First-principles data

Within r2SCAN meta-GGA, an O atom (bonded to 1 In, 1 Ga and 1 Zn; 3.83 Å from the defect) at an O vacancy holding one H (charge -1; as H on metal; the missing O was bonded to 2 In, 1 Ga and 1 Zn; nearest metals Zn at 1.8 Å, In at 1.8 Å, Ga at 1.9 Å, In at 2.7 Å and Ga at 3.3 Å) in amorphous InGaZnO4 (cooled at 270 K/ps) (remark: not checked against measurements; a learned potential made the glass; it may ionize in a larger cell; metals trap two of the electrons, and in HSE06 such forms are almost never as stable as charge +1; includes a lasting rearrangement of the glass; without the cell's charged background, about 0.2 eV higher per unit of positive charge; with the core hole its sign may differ) is found to have an initial-state O 1s binding-energy shift (relative to its element's mean in the defect-free film) of -0.42 eV and an initial-state O 1s binding-energy shift (relative to the same atom without the defect) of -0.36 eV.